According to r2SCAN+rVV10, MgNiGe3As4 (P3m1) has a theoretical density of 5.29 g/cm^3, a ΔE vs. competing phases of 191 meV/atom, a cohesion energy of 3.53 eV atom⁻¹ and a density of states at the Fermi energy of 0.33 per eV per atom. At the r2SCAN level, Ca₂ZrO₃ (I4/mmm) shows an average volume per atom of 12.9 A^3/atom. According to r2SCAN, Sr₃YScAs₄ (Cm) has a theoretical density of 4.46 g/cm^3, a ΔE vs. competing phases of 57 meV/atom, a cohesion energy of 4.25 eV atom⁻¹ and a density of states at the Fermi energy of 0.02 per eV per atom. According to r2SCAN+rVV10, K2BaTe2 (P-3m1) has an average volume per atom of 43.0 A^3/atom. At the r2SCAN+U level, Ti₇Tc₃O₂₀ (I4₁md) shows a theoretical density of 4.93 g/cm^3 and a ΔE vs. competing phases of 9 meV/atom. At the r2SCAN level, LaNb3Ga2B4 (C2/c) shows a ΔEf of -0.77 eV atom⁻¹. According to r2SCAN, Mn₁₂RuSn₃ (Im3̄m) has a ΔE vs. competing phases of 15 meV/atom and a density of states at the Fermi energy of 0.50 per eV per atom. At the r2SCAN+U level, Co₂O₃ (cobalt(III) oxide) (C2/m) shows a largest site-resolved magnetic moment of 2.75 μ_B, a Js of 0.00 T and an energy advantage of parallel spin alignment over the best alternative arrangement of -148 meV per magnetic atom. According to DD-r2SCANH with spin-orbit coupling, TlGaSe₂ (thallium gallium diselenide) (I4/mcm) has a theoretical energy gap of 1.03 eV. In the lab, TlGaSe2 (monoclinic, C2/c) shows a band gap of 1.95 eV (indirect). According to r2SCAN+rVV10, Bi₂Zn₂Mn₃In₄Te₈ (Pmm2) has an average volume per atom of 33.2 A^3/atom. According to r2SCAN, ZnScO (P3) has an average volume per atom of 14.0 A^3/atom. At the AMSET (on r2SCAN's bands) level, LiMg3BiTe2 (Pmn21) (light: sun, lifetime: 1, gap: HSE06, bands: semilocal) shows an electron drift mobility in the PV cell of 361.3 cm²/(V s) and a hole mobility μp in the solar cell of 79.4 cm²/(V s). At the r2SCAN+rVV10 level, Sc₂O₂(SeO₃) (P2₁/c) shows a theoretical density of 3.89 g/cm^3, a ΔE vs. competing phases of -17 meV/atom and a cohesion energy of 5.97 eV atom⁻¹. According to r2SCAN, ZnU₂O₆ (P321) has a K0 of 145 GPa. At the r2SCAN+rVV10 level, WMoO5 (I-42d) shows a net magnetic moment μ of 0.00 μB per atom. At the r2SCAN+U level, Cu₃NiO₄ (P1̄) shows a theoretical density of 6.43 g/cm^3 and a ΔE vs. competing phases of 31 meV/atom.